crystal & space group & theory & ρλ along the worst axis [×10⁻¹⁶ Ω m²] \\
\hline
orthorhombic Ag2 In3 Sr3 & #63 & r²SCAN & 43.8 \\
ScZrAl & I4mm & r²SCAN & 26.9 \\